First-principles data

Calculations on LaScO3 in P3m1 with GGA-PBEsol yield an electron effective mass of 1.02 m_e.
Calculations on Bi2FeAlO6 in R-3 (+1% (0001) biaxial strain) with GGA-PBE (remark: doubtful) yield an electron effective mass of 5.44 m_e.
With r2SCAN+rVV10, we obtain for PbSe2O5 in P2_1/c (uniaxially strained by -1.5% along [010], zero transverse strain) an electron effective mass of 1.63 m_e.
With rSCAN, we obtain for wurtzite CdS (+2.4% (11-20) biaxial strain) an electron effective mass of 0.14 m_e. When unstrained CdS (wurtzite, P63mc) is measured, the electron mass is 0.21 m_e (300 K).
With rev-vdW-DF2, we obtain for Mo2STe3 in Imm2 (+1% biaxial strain in the (010) plane) an electron effective mass of 0.64 m_e.
With PBE+D3(BJ), we obtain for ordered Mo0.75W0.25S2 in Pmm2 (+0.8% (010) biaxial strain) (remark: doubtful) an electron effective mass of 0.72 m_e.
With GGA-PBEsol, we obtain for TiGeN2O in Cm an electron effective mass of 1.51 m_e.
With GGA-PBEsol, we obtain for Cd2MnSeTe2 in Imm2 (remark: doubtful: the gap is so narrow that the bands may be inverted) an electron effective mass of 0.04 m_e.
Calculations on SiS2-type BeCl2 (-1% (100) biaxial strain) with rVV10 yield an electron effective mass of 0.63 m_e.
With rSCAN, we obtain for Cd3BeZnSeTe4 in C222 an electron effective mass of 0.13 m_e.
Calculations on SeBr in Aea2 (under 6 GPa pressure) with DFT-LDA yield an electron effective mass of 0.37 m_e.
Calculations on In2GaAlAs4 in Pmm2 with GGA-PBE yield an electron effective mass of 0.03 m_e.
Calculations on In2Al4PAs5 in Cm (constrained to the Ga2Al4PAs5 lattice) with GGA-PBEsol yield an electron effective mass of 0.30 m_e.
With r²SCAN, we obtain for ordered In0.5Al1.5Se3 in Cm (remark: doubtful) an electron effective mass of 0.14 m_e.
Calculations on rutile GeO2 in P42/mnm (-1% biaxial strain in the (001) plane) with PBE+D3(BJ)-ATM yield an electron effective mass of 0.22 m_e.
With GGA-PBE, we obtain for Cu2Al2Se3Te in C2 (uniaxially strained by +1.6% along [100], zero transverse strain) an electron effective mass of 0.10 m_e.
Calculations on Sb2ScAlO6 in C2/m with GGA-PBEsol yield an electron effective mass of 0.23 m_e.
With GGA-PBEsol, we obtain for hexagonal diamond Si in P6_3/mmc (+1% equibiaxial strain in (10-10), other strain components zero) (remark: doubtful: the gap is so narrow that the bands may be inverted) an electron effective mass of 0.27 m_e. Experiment gives unstrained Si (phase not stated) an electron mass of 0.19 m_e (smallest effective mass).
Calculations on Pb2ZrTiO6 in Fm-3m with GGA-PBEsol (remark: doubtful) yield an electron effective mass of 0.71 m_e.
With GGA-PBEsol, we obtain for ScInO3 in P6_3/mmc an electron effective mass of 0.33 m_e.
Calculations on BiF3 in Pm-3m with r²SCAN yield an electron effective mass of 0.46 m_e.
Calculations on a sheet of In3GaSe3S (+0.75% biaxial strain in its plane) with r²SCAN yield an electron effective mass of 0.20 m_e.
Calculations on PbSrTi2O6 in P4/mmm with mBJ (remark: doubtful) yield an electron effective mass of 0.83 m_e.
With GGA-PBEsol, we obtain for Cs6OBr4 in R-3c an electron effective mass of 0.36 m_e.
Calculations on Ge5Si in Imm2 (+1.5% biaxial strain in the (001) plane, other dimensions held) with mBJ (remark: doubtful) yield an electron effective mass of 0.15 m_e.
Calculations on ScInAlN3 in Imm2 with GGA-PBEsol yield an electron effective mass of 0.52 m_e.
Calculations on ordered Ga0.5Al0.5N in C2 with rSCAN yield an electron effective mass of 0.26 m_e.
Calculations on ordered Ge1.5Si1.5N4 in Imm2 with r²SCAN yield an electron effective mass of 0.36 m_e.
Calculations on ordered ZnS0.75Se0.25 in Pm with DFT-LDA yield an electron effective mass of 0.15 m_e.
Calculations on Hf3N2O3 in Cmcm with GGA-PBEsol yield an electron effective mass of 0.87 m_e.
With r²SCAN, we obtain for brannerite-type ThTi2O6 (uniaxial [001] strain of +1%) (remark: doubtful) an electron effective mass of 1.91 m_e.
With r2SCAN+D4, we obtain for MgAg2SiS4 in Pmn21 an electron effective mass of 0.26 m_e.